Ga$_{7}$As$_{3}$Sb$_{4}$ (Cm) by r2SCAN => a-axis length 7.280 angstrom, b-axis length 4.203 angstrom, length of lattice vector c 24.13 angstrom
Ru$_{6}$Al$_{5}$P (C2/m) by HSE06 => density of electronic states g(E) within roughly 0.4 eV on either side of the Fermi level 0.429 states/eV per atom
MgCdHg$_{4}$Zn$_{2}$Te$_{8}$ (Cm) by PET-MAD-S 1.6 (machine-learned potential) => formation energy from the elements -0.44 eV atom⁻¹
AgHg$_{2}$AlS$_{4}$ (I$\bar{4}$2m), antimony atom occupying a mercury lattice site (SbHg), site fraction 1/8 by r2SCAN => a-axis length 5.884 angstrom, length of lattice vector c 11.12 angstrom, average nearest-neighbor distance at the 4-coordinate dopant site 2.673 angstrom, volumetric strain based on volume per atom 2.209 %
GdWO$_{4}$Cl (C2/m), tellurium atom occupying a chlorine lattice site (TeCl), site fraction 1/4 by r2SCAN => calculated largest energy gap near the Fermi level 1.214 eV, calculated gap between the highest occupied and lowest unoccupied levels 1.072 eV
SrBeSbH (P3m1) by r2SCAN+D3(BJ)-ATM => hole conductivity effective mass (directional harmonic mean) 0.438 m_0
(11$\bar{2}$0) Ba$_{6}$NiAu surface (P$\bar{3}$1c), 7.7 Å slab by MACE-MPA-0 (machine-learned potential) => surface energy γ 0.32 J/m²
Ag$_{2}$Cu$_{3}$, (101)-oriented film, thickness ≈ 8 Å, Ti substituted for the outermost Ag by HSE06 => net magnetization 0.30 Bohr magnetons per atom
ZrNi$_{2}$Si$_{2}$ (I4/mmm), hafnium atom occupying a zirconium lattice site (HfZr), site fraction 1/5 by PBEsol => substitutional energy 0.35 eV
SnGe$_{5}$Si$_{8}$ (Cm), neutral tin antisite on the germanium site (SnGe) (next to 1 Ge, 1 Si and 2 Sn), 28-atom supercell, referenced to the pure elements by r2SCAN => energy of formation 0.63 eV
(100) ordered La$_{2}$S$_{0.5}$Se$_{2.5}$ surface (Immm), 8.6 Å slab by mBEEF => ionisation energy 5.46 eV
MnGaGe (P4/nmm) by r2SCAN+rVV10 => density of electronic states g(E) within roughly 0.4 eV on either side of the Fermi level 0.443 states/eV per atom, near-E$_{F}$ spin polarization -23.55 %, largest atomic spin magnetic moment 3.414 μB; vs measured: ordered moment 1.66 μB (Cu2Sb type, for Mn, M(I) site)
Ag$_{4}$SiGeSe$_{2}$Te$_{4}$ (Cm) by r2SCAN (remark: doubtful: the gap is so narrow that the bands may be inverted) => hole conductivity effective mass (directional harmonic mean) 0.618 m_0
TiVMo2N4 (P3m1), (11-20) surface, 5.6 Å film by r2SCAN => average nearest-neighbor distance 1.975 angstrom, z$_{max}$ − z$_{min}$ of the slab's atomic positions 4.143 angstrom, shortest interatomic distance 1.868 angstrom
(010) HfAuN surface (Pmmn), 10.1 Å slab by HSE06 (remark: doubtful: it includes the strain energy of another functional's geometry) => surface energy γ 1.50 J/m²
L12 TiIr3 (Pm-3m), (311) surface, 3.5 Å film by r2SCAN => surface energy γ 3.18 J/m²
Hf$_{2}$Zr$_{2}$C$_{3}$ (P$\bar{1}$), oxygen atom occupying a carbon lattice site (OC) (next to 3 Hf and 3 Zr), site fraction 1/12 by r2SCAN => substitutional energy -3.47 eV
(11$\bar{2}$0) Cd$_{3}$Hg$_{2}$SeTe$_{4}$ surface (R3m), 9.1 Å slab by r2SCAN => ionisation energy 5.44 eV
Co$_{3}$CuAl$_{4}$ (P4/mmm) by r2SCAN => formation energy from the elements -0.47 eV atom⁻¹
(010) Ti$_{3}$Mo$_{2}$Pt surface (Cmmm), 13.2 Å slab by HSE06 => density of electronic states g(E) within roughly 0.2 eV on either side of the Fermi level 0.740 states/eV per atom
ZnPVO$_{5}$ (C2/c), neutral phosphorus antisite on the vanadium site (P$_\text{V}$), supercell size: 32 atoms by r2SCAN => total spin magnetic moment of the cell 6 μB, largest atomic spin magnetic moment 1.622 μB
(110) Zr$_{4}$FeGa surface (P4/mcc), 4.6 Å slab by r2SCAN => surface energy γ 1.74 J/m²
HfPt$_{2}$S$_{6}$ (R$\bar{3}$) by rVV10 => volume 20.8 Å³ per atom
L12 Pt$_{3}$Ag, iron atom occupying a silver lattice site (FeAg), site fraction 1/8 by r2SCAN => density of electronic states g(E) within roughly 0.4 eV on either side of the Fermi level 0.811 states/eV per atom, near-E$_{F}$ spin polarization -5.23 %, total spin magnetic moment of the cell 4.524 μB, largest atomic spin magnetic moment 3.616 μB
CaPd4In2 (P42/mnm), (100) surface, 11.7 Å film by PBEsol => density of electronic states g(E) within roughly 0.2 eV on either side of the Fermi level 0.424 states/eV per atom
CaZn$_{3}$Ga (I4mm) by r2SCAN => density of electronic states g(E) within roughly 0.2 eV on either side of the Fermi level 0.387 states/eV per atom
TiIrPdCu (F-43m), (110) surface, 10.7 Å film by r2SCAN => average nearest-neighbor distance 2.561 angstrom, z$_{max}$ − z$_{min}$ of the slab's atomic positions 8.863 angstrom, shortest interatomic distance 2.504 angstrom
LaScZn$_{4}$ (F$\bar{4}$3m), neutral zinc vacancy (VZn), 24-atom supercell, referenced to the pure elements by r2SCAN+SOC => energy of formation 1.40 eV
Hg4S2SeTe (I-42m), neutral Te vacancy, 32-atom cell, from the pure elements by HSE06 (remark: doubtful: it includes the strain energy of another functional's geometry) => energy of formation 1.36 eV
rocksalt lutetium monosulfide by vdW-DF-cx => Poisson's ratio (Voigt–Reuss–Hill average) 0.310, longitudinal wave velocity of the polycrystalline aggregate 4.408 km/s, speed of sound (shear waves, polycrystal) 2.312 km/s, elastic-constant Debye temperature T$_{D}$ 288.6 K
Ba$_{2}$MgSeO$_{6}$ (Fm$\bar{3}$m), neutral oxygen vacancy (VO), 40-atom supercell, referenced to the pure elements by PBEsol => energy of formation 2.29 eV
HfTiPt2Se8 (C2), neutral Hf-on-Pt antisite (site 2 of 2), 36-atom cell by r2SCAN+D3(BJ) => average outward movement of the atoms coordinating the defect site 0.124 angstrom, maximum host-atom displacement 0.286 angstrom